First-principles data

the gas-phase dissociative ionization e⁻ + AlEt2Cl → AlEt2⁺ + Cl + 2 e⁻; B2GP-PLYP-D3(BJ)//ωB97X-D3(BJ) (remark: not checked against measurements); thermochemical threshold E$_{th}$(0 K): 11.21 eV
fluorinated bixbyite In$_{2}$O$_{3}$(111) with a bridging F density of 3.4 nm⁻², after 2-for-1 replacement of 1.1 O nm⁻² by F, reaction O(surface) + F2(g) → 2 F(surface) + 1/2 O2(g), 1.78 nm² cell; r2SCAN+rVV10 (remark: not checked against measurements); mean differential reaction energy over the range from zero to this coverage: -4.70 eV
amorphous InGaZnO$_{4}$ quenched at 3 K/ps, O atom (bonded to 1 Ga and 3 Zn at 1.85 to 2.27 Å), defect-free, quenched sample 7; r2SCAN with semicore states (remark: such values missed their lab check; a learned potential made the glass); ¹⁷O quadrupole coupling C_Q (eQV_zz/h): 1.94 MHz
Mn_Al substitution at the Σ5 (210)[001] STGB in Cu3Au-type Al$_{3}$Sc, 0.89 solute atoms per nm²; LDA + Landauer transport (remark: the same calculation in r2SCAN missed its lab check on pure metals' clean boundaries; what a magnetic solute adds depends strongly on the functional; may not be converged); specific resistance of the spin-up channel: 4.08 fΩ m²; spin-down areal resistance: 3.63 fΩ m²
Σ33 (225)[1-10] symmetric tilt grain boundary in rock-salt MgO; DFT-r2SCAN (remark: not checked against measurements); interfacial energy of the grain boundary: 2.585 J/m²; grain-boundary free volume per unit area: 1.08 Å
Rh(Me-amd)(CO)$_{2}$-based thermal ALD of rhodium on rhodium (111) with O$_{2}$ as the second reactant, doses: 10 Pa for 2 s then 100 Pa for 10 s, with 5 s purges, Me-amd: N,N'-dimethylacetamidinate; a mean-field microkinetic model on optB88-vdW//rev-vdW-DF2 (worse than guessing on published processes) (remark: this model missed its lab check; the model has no sink for the precursor's carbon, so any that stays limits growth; self-limited growth); net Rh deposition per ALD cycle at 300 °C: 7.3 atoms/nm²
amorphous gallium zinc oxide with an atomic Ga:Zn ratio of 5:1, Ga atom (bonded to 5 O at 1.82 to 2.17 Å), defect-free, quenched sample 1; HSE06 on r2SCAN geometries (remark: such values missed their lab check; a learned potential made the glass); ⁷¹Ga NMR quadrupolar coupling parameter C_Q: -18.2 MHz
amorphous In-Ga-Zn oxide (In:Ga:Zn = 2:1:1), O atom (bonded to 2 In and 1 Zn at 1.86 to 2.12 Å), defect-free, quenched sample 6; r2SCAN with semicore states (remark: such values missed their lab check; a learned potential made the glass); ¹⁷O quadrupole coupling C_Q (eQV_zz/h): 3.10 MHz
gaseous AsH2(SH), name: (sulfanyl)arsine; ωB97M-V without VV10//ωB97X-D3(BJ); permanent electric dipole moment: 1.06 D
e + SiH$_{3}$OO → SiH$_{3}$ + O$_{2}$+ + 2e (dissociative ionization, gas phase), parent molecule: silylperoxyl radical; B2GP-PLYP-D3(BJ)//ωB97X-D3(BJ) (remark: not checked against measurements); thermochemical threshold E$_{th}$(0 K): 14.16 eV
single gas-phase pair of neutral Ge and Tc atoms, lowest electronic state found, classical scattering by the repulsive part of the potential, by centre-of-mass energy; scalar-relativistic ωB97M-V (remark: not checked against measurements); diffusion cross-section Q⁽¹⁾ at E = 100 eV: 4.34 Å²; diffusion cross-section Q⁽¹⁾ at E = 300 eV: 2.72 Å²; diffusion cross-section Q⁽¹⁾ at E = 1000 eV: 1.47 Å²; diffusion cross-section Q⁽¹⁾ at E = 3000 eV: 0.797 Å²
uncovered (111) face of CoSi$_{2}$ with a terminal silicon–cobalt–silicon trilayer, Cl atom (in Cl5Si2; bonded to Si; one of 5 alike) of reacted Si2Cl6 (split into Cl5Si2 (on Co) and Cl (on Co and Si)), coverage 0.91 per nm²; RPBE ΔSCF on r2SCAN+rVV10 geometries (remark: not checked against measurements; other products may be lower; a charge-transfer final state, so the main line may lie higher); Cl 2p3/2 core-level shift (CLS) from Cl bound to Si in gas-phase Si$_{2}$Cl$_{6}$ after conversion to the vacuum scale by adding the adsorbate-free surface's work function: -2.16 eV
methylated a-SiO$_{2}$ representing SiOCH, with surface densities of 2.8 nm⁻² for Si-CH$_{3}$ and 1.4 nm⁻² for OH, reaction [C2H3O2]* + Ru(EtCp)(NC4H4) → EtCp* + [C2H3O2]Ru(NC4H4) (Ru(EtCp)(NC4H4) = (ethylcyclopentadienyl)(pyrrolyl)ruthenium) at a full inhibitor layer of acetic acid (bound by AcOH + OH* → C2H3O2* + H2O; 0.7 per nm²), 1.45 nm² cell; HSE06-D3(BJ)//r2SCAN+rVV10 (remark: not checked against measurements; one patch of a glass that a learned potential made; the by-product is still bonded; the slab may have a lower form); reaction energy to the intermediate prior to byproduct loss, referenced to infinitely separated reactants: 2.33 eV
polar dissociation of an isolated AsH$_{2}$(OH) molecule to AsH(OH)⁺ and H⁻ by electron impact; B2GP-PLYP-D3(BJ)//ωB97X-D3(BJ) (remark: not checked against measurements); thermochemical threshold E$_{th}$(0 K): 10.60 eV
Al-terminated γ-TiAl(110) with one Ti atom replaced by F at a depth of 1.3 Å, indices of the four-atom cell, F relaxes off the site; BEEF-vdW on rescaled rev-vdW-DF2 geometries (remark: the same calculation in rev-vdW-DF2 missed its lab check on pure metals; metastable, as a structure with a displaced host atom lies lower); E$_{sub}$ (F from HF(g) − ½H$_{2}$(g), Ti to Ti(s)): 0.25 eV; E$_{segr}$ from a like site at 4.2 Å depth to this site (negative if exothermic): -1.45 eV
the aqueous oxidation of the Si-Si bond of SiHF2-SiH3 (a cluster model of silicon) by HO2⁻, 3 further explicit waters, etchant at 1 mol/L, multistep oxidation; r2SCAN-D4/SMD//B3LYP-D4 (remark: this method missed its lab check); Gibbs free energy of the product complex relative to the separated reactants at 25 °C: -591.6 kJ mol⁻¹